First-principles data

formula & space group & system & theory & remark & result \\
\hline
interstitially incorporated Cu in H-containing amorphous SiBCN (8% H) & - & in charge state +1, E$_{F}$ = (E$_{VBM}$ + E$_{CBM}$)/2, averaged over the most favourable site per cell & r2SCAN+rVV10 on r2SCAN geometries & not checked against measurements; the glass is a bond-switching model; the guest binds to a flaw of the glass in some cells; the glass settled further in some cells & dissolution energy relative to bulk Cu 0.70 eV; formation energy with μ_Cu set to the energy of an isolated Cu atom -3.43 eV \\
hexagonal vanadium aluminum carbide (V$_{2}$AlC) & P6$_{3}$/mmc & Cu$_{\mathrm{Al}}$ defect & optB86b-vdW on r2SCAN geometries & not checked against measurements & solution energy of Cu relative to bulk Cu and bulk Al 0.90 eV \\
cubic tungsten nitride (WN) & Pm$\bar{3}$m & Ag$_{\mathrm{i}}$ defect & RPBE on r2SCAN geometries & not checked against measurements; it pushes an atom of W off its site & dissolution energy of Ag, referenced to bulk Ag 5.03 eV \\
hexagonal tantalum silicide (TaSi$_{2}$) & P6$_{2}$22 & W$_{\mathrm{Ta}}$ defect, rich limits from the elemental reference phases or the onset of spontaneous vacancy formation, neglecting secondary compound phases & DFT-r2SCAN & not checked against measurements & solution energy of W under Ta-rich conditions, relative to bulk W 0.73 eV; solution energy of W under Si-rich conditions, relative to bulk W -0.65 eV \\
hexagonal tungsten carbide (WC) & P$\bar{6}$m2 & Mo$_{\mathrm{W}}$ defect, rich limits from the elemental reference phases or the onset of spontaneous vacancy formation, neglecting secondary compound phases & PBEsol on r2SCAN geometries & not checked against measurements & solution energy of Mo under W-rich conditions, relative to bulk Mo 0.04 eV; solution energy of Mo under C-rich conditions, relative to bulk Mo -0.45 eV \\
Pd2Si & P-62m & interstitial O, most stable site, O taken from H2O with release of H2 & PBEsol on rescaled r2SCAN geometries & not checked against measurements & energy of solution ΔE$_{sol}$ (ZPE not included) 2.51 eV; solution energy including r2SCAN zero-point energy 2.27 eV \\
Rh & Fm-3m & interstitial N, most stable site, N next to 6 Rh, N taken from NH3 with release of H2 & DFT-r2SCAN & this method missed its lab check on heats of solution & energy of solution ΔE$_{sol}$ (ZPE not included) 2.74 eV; solution energy E$_{sol}$ including zero-point energy 2.30 eV \\
cubic nickel silicide (Ni$_{3}$Si) & Pm$\bar{3}$m & bound C–vacancy pair, with the vacancy on the Si site,, C coordinated by 4 Ni, vacancy formation energy included, C from CH$_{4}$ releasing H$_{2}$, removed Si referenced to elemental Si & RPBE on rescaled r2SCAN geometries & not checked against measurements & energy of solution ΔE$_{sol}$ (ZPE not included) 5.57 eV; solution energy including r2SCAN zero-point energy 5.02 eV \\
hexagonal molybdenum carbide (MoC) & P$\bar{6}$m2 & Al$_{\mathrm{C}}$ defect & optB86b-vdW on r2SCAN geometries & not checked against measurements & dissolution energy of Al with bulk Al and diamond as reference states 5.28 eV \\
an extra Pb atom in organosilicate glass (SiCOH) with two methyl groups to three Si & - & charge +2, Fermi level at mid-gap, mean over cells' lowest sites & DFT-r2SCAN & not checked against measurements; the glass is a bond-switching model & dissolution energy relative to bulk Pb 3.16 eV; formation energy with μ_Pb set to the energy of an isolated Pb atom 0.35 eV \\
tetragonal Ta & P4$_{2}$/mnm & Co$_{\mathrm{Ta}}$ defect, lowest-energy inequivalent site & RPBE on r2SCAN geometries & not checked against measurements & dissolution energy of Co, referenced to bulk Co -0.28 eV \\
tetragonal Ti-Al compound TiAl$_{3}$ & I4/mmm & Ni$_{\mathrm{Ti}}$ defect, rich limits from the elemental reference phases or the onset of spontaneous vacancy formation, neglecting secondary compound phases & DFT-r2SCAN & not checked against measurements & solution energy of Ni under Ti-rich conditions, relative to bulk Ni 1.41 eV; solution energy of Ni under Al-rich conditions, relative to bulk Ni -0.32 eV \\
SiO$_{2}$ (amorphous, Si:OH = 6:1, model formula Si$_{36}$O$_{75}$H$_{6}$) & - & one HCl molecule, min.-energy site, 1 cell, d(center–nearest atom) = 3.1 Å in pristine glass, min. contact d(H···O) = 1.87 Å & rev-vdW-DF2 on r2SCAN+rVV10 geometries & not checked against measurements; the glass is a bond-switching model & E$_{sol}$ (vs. free gas, < 0 if bound) -0.40 eV \\
Al3Sc & Pm-3m & Na on Sc's site, rich limits set by the pure elements or spontaneous vacancies, ignoring other compounds & DFT-r2SCAN & not checked against measurements & solution energy of Na under Al-rich conditions, relative to bulk Na 0.63 eV; solution energy of Na under Sc-rich conditions, relative to bulk Na 2.60 eV \\
tetragonal titanium nitride (Ti$_{2}$N) & P4$_{2}$/mnm & Mn$_{\mathrm{Ti}}$ defect & optB86b-vdW on r2SCAN geometries & not checked against measurements & solution energy of Mn relative to bulk Mn and bulk Ti 1.73 eV \\
single interstitial Rh atom in a-HfO$_{2}$ & - & defect charge 0, energetically preferred site of each cell, arithmetic mean over cells & PBEsol on r2SCAN geometries & not checked against measurements; a learned potential made the glass; the glass settled further in some cells; this method may prefer other sites & dissolution energy relative to bulk Rh 2.46 eV; formation energy with μ_Rh set to the energy of an isolated Rh atom -4.22 eV \\
single interstitial Ca atom in a-Ta$_{2}$O$_{5}$ & - & in charge state +2, E$_{F}$ = (E$_{VBM}$ + E$_{CBM}$)/2, averaged over the most favourable site per cell & PBEsol on r2SCAN geometries & not checked against measurements; a learned potential made the glass & dissolution energy relative to bulk Ca -5.71 eV; formation energy with μ_Ca set to the energy of an isolated Ca atom -7.82 eV \\
amorphous Si4O5N2 & - & one N2 molecule, at one cell's lowest site, centred 2.75 Å from the nearest atom of the undisturbed glass, closest contact N to O 2.72 Å & rev-vdW-DF2 on r2SCAN+rVV10 geometries & not checked against measurements; a learned potential made the glass & E$_{sol}$ (vs. free gas, < 0 if bound) -0.04 eV \\
ZrB2 & P6/mmm & interstitial Mo & RPBE on r2SCAN geometries & not checked against measurements; may not be converged with the cell's size; it pushes an atom of B off its site & dissolution energy of Mo, referenced to bulk Mo 11.66 eV \\
an extra Rh atom in amorphous WN & - & relaxed from the largest voids, mean over sites & PBEsol on r2SCAN geometries & not checked against measurements; a learned potential made the glass; the glass settled further at some sites & dissolution energy relative to bulk Rh 0.28 eV \\
orthorhombic nickel silicide (NiSi) & Pnma & Y$_{\mathrm{Ni}}$ defect & optB86b-vdW on r2SCAN geometries & not checked against measurements & solution energy of Y relative to bulk Y and bulk Ni 3.26 eV \\
cubic cobalt silicide (CoSi$_{2}$) & Fm$\bar{3}$m & Na$_{\mathrm{Si}}$ defect & DFT-r2SCAN & not checked against measurements & solution energy of Na relative to bulk Na and bulk Si 3.51 eV \\
single interstitial Y atom in a-Si$_{3}$N$_{4}$ & - & in charge state +1, E$_{F}$ = (E$_{VBM}$ + E$_{CBM}$)/2, averaged over the most favourable site per cell & HSE06 on r2SCAN geometries & not checked against measurements; a learned potential made the glass; the guest binds to a flaw of the glass in some cells; the glass settled further in some cells & formation energy with μ_Y set to the energy of an isolated Y atom -5.77 eV \\
an extra Sr atom in organosilicate glass (SiCOH) with two methyl groups to three Si & - & charge +2, Fermi level at mid-gap, mean over cells' lowest sites & HSE06 on r2SCAN geometries & not checked against measurements; the glass is a bond-switching model & formation energy with μ_Sr set to the energy of an isolated Sr atom -3.20 eV \\
amorphous phosphosilicate with a 1:8 phosphorus-to-silicon atom ratio (represented by Si$_{32}$P$_{4}$O$_{74}$) & - & one H2O molecule, min.-energy site, 1 cell, d(center–nearest atom) = 2.42 Å in pristine glass, min. contact d(H···O) = 1.67 Å & PBE0-D3(BJ) on r2SCAN+rVV10 geometries & not checked against measurements; the glass is a bond-switching model & E$_{sol}$ (vs. free gas, < 0 if bound) -0.51 eV \\
extra Mg atom in OSG (SiCOH) with a methyl group on every Si & - & in charge state +1, E$_{F}$ = (E$_{VBM}$ + E$_{CBM}$)/2, averaged over the most favourable site per cell & PBEsol on r2SCAN geometries & not checked against measurements; the glass is a bond-switching model & dissolution energy relative to bulk Mg 1.09 eV; formation energy with μ_Mg set to the energy of an isolated Mg atom -0.63 eV \\
an extra Ni atom in hydrogenated amorphous silicon carbonitride (SiCN:H) with 39% H & - & charge 0, mean over cells' lowest sites & r2SCAN+rVV10 on r2SCAN geometries & not checked against measurements; the glass is a bond-switching model & dissolution energy relative to bulk Ni 1.46 eV; formation energy with μ_Ni set to the energy of an isolated Ni atom -3.38 eV \\
hydrogenated amorphous silicon carbonitride (a-SiCN:H, 39 at.% H, Si$_{36}$N$_{22}$C$_{28}$H$_{54}$ cell) & - & one HCl molecule, min.-energy site, 1 cell, d(center–nearest atom) = 2.7 Å in pristine glass, min. contact d(H···N) = 1.66 Å & PBE0-D3(BJ) on r2SCAN+rVV10 geometries & not checked against measurements; the glass is a bond-switching model; for the intact gas, which may also react with the glass & E$_{sol}$ (vs. free gas, < 0 if bound) -0.62 eV \\
a-SiO$_{2}$ & - & one CO molecule, min.-energy site, 1 cell, d(center–nearest atom) = 3.34 Å in pristine glass, min. contact d(C···O) = 3.23 Å & r2SCAN+rVV10 & not checked against measurements; a learned potential made the glass & E$_{sol}$ (vs. free gas, < 0 if bound) -0.34 eV; solution-energy zero-point correction ΔE$_{ZPE}$ 0.02 eV \\
hexagonal Ti & P6$_{3}$/mmc & Mo$_{\mathrm{Ti}}$ defect & optB86b-vdW on r2SCAN geometries & not checked against measurements & dissolution energy of Mo, referenced to bulk Mo 0.51 eV \\
single interstitial Cu atom in a-LaAlO$_{3}$ & - & defect charge 0, energetically preferred site of each cell, arithmetic mean over cells & PBEsol on r2SCAN geometries & not checked against measurements; a learned potential made the glass; charge or spin leaves the guest in some cells & dissolution energy relative to bulk Cu 2.44 eV; formation energy with μ_Cu set to the energy of an isolated Cu atom -1.63 eV \\
interstitial Na atom in phosphosilicate glass with P/Si ratio 1/8 & - & in charge state +1, E$_{F}$ = (E$_{VBM}$ + E$_{CBM}$)/2, averaged over the most favourable site per cell & DFT-r2SCAN & not checked against measurements; the glass is a bond-switching model & dissolution energy relative to bulk Na -2.07 eV; formation energy with μ_Na set to the energy of an isolated Na atom -3.15 eV \\